Simulation summary

Hf4Co7Si6 (space group Im-3m), Au substituting for Co (6-fold site), 1 in 14 by vdW-DF-cx -> electronic density of states near the Fermi level (within about 0.4 eV) 0.558 states/eV per atom
AgGaV (space group P4/nmm, tetragonal), point defect W_V, 1 of 8 replaced by r²SCAN+SOC -> electronic density of states near the Fermi level (within about 0.4 eV) 0.449 states/eV per atom
Hf7TaC6N2 (space group Cm) by WC -> electronic density of states near the Fermi level (within about 0.4 eV) 0.214 states/eV per atom
NiSiZr (space group Imm2, orthorhombic), point defect Nb_Zr (site 1 of 2), 1 of 8 replaced by HSEsol -> electronic density of states near the Fermi level (within about 0.4 eV) 0.427 states/eV per atom
Hf5Ta2C7 (space group P-1), neutral Hf-on-Ta antisite, 28-atom cell by DFT-PBEsol (remark: doubtful: it relaxed to a cell whose proportions differ from the given one's by over 8%) -> electronic density of states near the Fermi level (within about 0.4 eV) 0.190 states/eV per atom
Ca2Ni (space group Pnma, orthorhombic) by DFT (LDA) -> electronic density of states near the Fermi level (within about 0.4 eV) 0.840 states/eV per atom
AlIn2Mg9 (space group P4/mmm, tetragonal), neutral point defect Al_i, periodic cell with 48 atoms by DFT-HSE06 -> electronic density of states near the Fermi level (within about 0.4 eV) 0.344 states/eV per atom
AuPd2Te6 (space group P-31m, trigonal), neutral point defect Va_Te, periodic cell with 27 atoms by HSE12s (remark: doubtful: the cells may differ in a second way, such as a distortion that only some of them made, so their differences needn't come from the stated change) -> electronic density of states near the Fermi level (within about 0.4 eV) 0.344 states/eV per atom